Computed values

| formula | symmetry | system | method | result |
|---|---|---|---|---|
| rhombohedral Pd-Au compound PdAu | No. 166 | neutral Pd-on-Au antisite (Pd_Au), 32-atom cell, Au-rich | PET-OMAD-S (machine-learned potential) | defect formation energy 0.18 eV |
| cubic ReSTe | No. 216 | - | hybrid DFT (HSE06) | calculated E_g 0.52 eV |